DFT results

gas-phase DEA reaction WSCl4 + e⁻ → WCl4 + S⁻
functional: ωB97M-V//ωB97X-D3(BJ)
remark: not checked against measurements; unsure, as CCSD(T) disagrees
reaction threshold energy from thermochemistry at 0 K: 1.59 eV

W (110), bare, (tert-butylimido)tris(dimethylamido)tantalum adsorbed on a full inhibitor layer of (dimethylamino)trimethylsilane (bound by SiMe3(NMe2) → SiC5H14N* + ½ H2; 2.0 per nm²), A = 1.48 nm² per cell
functional: r2SCAN+rVV10
remark: not checked against measurements
molecular ΔE_ads (negative for binding): -0.74 eV

amorphous SiO2 surface bearing 4.1 OH groups per nm², reaction O-H* + CoCp2 → O-Co(C5H5)* + CpH (CoCp2 = bis(cyclopentadienyl)cobalt), A = 1.45 nm² per cell
functional: rev-vdW-DF2//r2SCAN+rVV10
remark: not checked against measurements; one patch of a glass that a learned potential made; other bonds change too; the slab has a lower form
E(adsorbed products) − E(separated reactants): -0.50 eV

polar orthorhombic (Pca21) ZrO2 with Ca on 3.12% of the cation sites, compensating vacancies on 1.56% of the O sites and uncompensated vacancies on 1.56% of the O sites, stress-free, one quasi-random Zr31CaO62 cell, uniform polarization reversal with the polar and spacer layers swapping roles
functional: LDA
remark: not checked against measurements
polarisation switching barrier: 34.8 meV per formula unit
energy offset of the reversed-polarization state from the starting state, without dopant migration: 17.4 meV per formula unit
ferroelectric polarization Ps along c, half of the total reversal 2P_s: 55.1 μC cm⁻²

self-trapped holes (a peroxide at charge +2) in amorphous In-Ga oxide (In:Ga = 1:5), on atoms within a few Å of an O site at the top of the valence band, originally bonded to Ga at 1.84 Å, Ga at 1.89 Å, Ga at 1.95 Å
functional: DD-PBE0
remark: a learned potential made the glass; not checked against measurements, and a related check on crystals missed; a single hole may be bound too weakly; one site in one model
correlation energy U: -0.89 eV

clean β-Ga2O3(010), reaction Ga(hfac)2* + Hhfac(g) → Ga(hfac)3* + H* (on O) at a top Ga atom (originally bonded to 3 O), surface area of 1.37 nm² per cell
functional: RPBE//r2SCAN+rVV10
remark: not checked against measurements; a state may be metastable; crowded by its periodic images; the surface is metastable, as it has a lower form
ligand uptake energy (negative = exothermic): 0.79 eV

amorphous InGaZnO4 of low density (4.75 g/cm³), O atom (bonded to 1 In, 1 Ga and 1 Zn; 2.63 Å from the defect) at interstitial H (charge -1; as H on metal; nearest metals In at 1.9 Å, In at 2.1 Å, In at 2.8 Å, In at 2.8 Å and Zn at 2.9 Å)
functional: LAK on r2SCAN geometries
remark: such values missed their lab check; a learned potential made the glass; the structure isn't a minimum in HSE06; usually not the lowest form at this charge
¹⁷O quadrupole coupling constant (C_Q): 3.47 MHz

gaseous MoO2Cl, name: chlorodioxomolybdenum
functional: ωB97M-V without VV10//ωB97X-D3(BJ)
dipole moment μ: 1.96 D